First-principles data

We ran PBE on ScAlIn$_{2}$N$_{4}$ [P2/m, No. 10] (-2% biaxial strain in the (001) plane) and found that its lowest optical phonon at the zone centre (negative if imaginary) is 118.2 cm⁻¹ and its mean electronic relative permittivity is 8.615.